| Formula | Functional | Hf-I distance (new bond, first product) [Å] | Mayer bond order between the newly bonded Hf and I atoms in the first product | Hirshfeld partial charge on the Hf atom of the first product [e] | r(H–N) for the bond formed in the second product [Å] | H-N Mayer BO (bond formed, product 2) |
|---|---|---|---|---|---|---|
| gas-phase protolysis Hf(N(CH3)2)3Cp + HI → Hf(N(CH3)2)2CpI + HN(CH3)2 | ωB97X-D3(BJ) | 2.75 | 0.99 | 0.54 | 1.01 | 0.98 |